free-standing (101) slab of polar orthorhombic (Pca21) HfO2 with 8 cation layers, polar axis c, with 3 × (O replaced by NH) on each face per 36 Å² cell; one-shot HSE06 on r2SCAN+rVV10 orbitals and geometries (remark: this method missed its lab check; it may have no barrier to the lower form; sensitive to the arrangement of H; only metastable; the k-mesh can miss a band edge); ionization energy from the bulk VBM at the positive polar surface: 5.72 eV; ionization energy from the bulk VBM at the negative polar surface: 7.57 eV
a free-standing (001) film of 6 cation layers cut from polar orthorhombic (Pca21) Hf0.5Zr0.5O2, polar axis c, Hf and Zr in alternate planes, with 2 × (OH⁻ added on the positive face and H⁺ added on the negative face) per 26 Å² cell, faces named by its polarization as cut; HSE06 on r2SCAN+rVV10 geometries (remark: not checked against measurements; the film left that phase as it relaxed, and what it became depends on the search; sensitive to the arrangement of H; the k-mesh can miss a band edge); ionization potential (IP) on the positive-polarization side: 7.95 eV; ionisation energy I of the surface with negative bound charge: 7.95 eV; E_vac − E_CBM at the positive polar face: 2.40 eV; E_vac − E_CBM at the negative polar face: 2.40 eV; calculated bandgap energy (counting any surface states): 5.5 eV
suspended 6-cation-layer-thick TiO2 membrane cut parallel to the (112) plane of anatase (I41/amd), in-plane lattice relaxed, with areas as cut, bare; r2SCAN+rVV10 (remark: the same calculation in HSE06 missed its lab check; the k-mesh can miss a band edge); depth of the bulk valence band maximum below the average of the two surface vacuum levels: 8.20 eV
free-standing (110) film of 10 cation layers cut from zinc blende (F-43m) AlN, indexed on a 4.4 × 4.4 × 4.4 Å cell, 2×2 cell, with 3 HF taken up on each face per 54 Å² cell; one-shot HSE06 on r2SCAN+rVV10 orbitals and geometries (remark: this method missed its lab check; sensitive to the arrangement of H; the k-mesh can miss a band edge); depth of the bulk valence band maximum below the average of the two surface vacuum levels: 8.56 eV
freestanding ZrO2 membrane with (100) faces and 8 cation layers, derived from the tetragonal P42/nmc polymorph, indexed on a 3.6 × 3.6 × 5.2 Å cell, 1×2 cell, bare; r2SCAN+rVV10 (remark: the same calculation in HSE06 missed its lab check; it may have no barrier to the lower form; only metastable; the k-mesh can miss a band edge); ionisation potential from the bulk valence band maximum at the higher-vacuum-level face: 7.09 eV; ionization energy from the bulk VBM at the surface with the lower vacuum level: 6.68 eV
substrate-free (001) film of beta-Ga2O3 (C2/m) made up of 5 cationic layers, indexed on a 12.2 × 3.0 × 5.8 Å cell, bare; one-shot HSE06 on r2SCAN+rVV10 orbitals and geometries (remark: not checked against measurements; the k-mesh can miss a band edge); ionization energy of the surface with the higher vacuum level: 7.97 eV; IE (lower-E_vac face): 7.82 eV; electron affinity of the surface with the higher vacuum level: 5.17 eV; electron affinity relative to the lower of the film's two vacuum levels: 5.02 eV; calculated bandgap energy (counting any surface states): 2.8 eV
free-standing θ-Al2O3(100) slab (C2/m) with 6 cation layers, indexed on a 11.8 × 2.9 × 5.6 Å cell, 2×1 cell, with 2 × (O replaced by NH) on each face per 33 Å² cell; one-shot HSE06 on r2SCAN+rVV10 orbitals and geometries (remark: not checked against measurements; sensitive to the arrangement of H; the k-mesh can miss a band edge); ionization energy averaged over both surfaces: 6.37 eV; mean electron affinity of the two faces: 0.87 eV; calculated bandgap energy (counting any surface states): 5.5 eV